{"formula": "O2/θ-TaN(0001), bare Ta termination", "case": "coverage 1.12 per nm², reacted: split into 2 × O (on Ta), 1 O-O bond opened", "xc": "RPBE", "remark": "the surface is metastable, as it has a lower form", "shortest bond length between an O atom of the adsorbate and an Ta atom of the surface [Å]": 2.04}